Simulation summary

Calculations on HfZr$_{2}$S$_{2}$Te$_{3}$Se [Cm] with rVV10 yield a DOS within ~0.4 eV of E$_{F}$ of 0.252 states/eV per atom and an energy of mixing ΔE$_{mix}$ (reference states: HfZr$_{2}$S$_{2}$Se$_{4}$ and HfZr$_{2}$S$_{2}$Te$_{4}$, both in space group Cm) of 5.332 meV/atom.

Calculations on a Si atom occupying an In lattice site (SiIn) in Ag$_{5}$ZnIn [P4/mmm] (1-in-4 replacement) with BEEF-vdW yield a DOS within ~0.4 eV of E$_{F}$ of 0.334 states/eV per atom.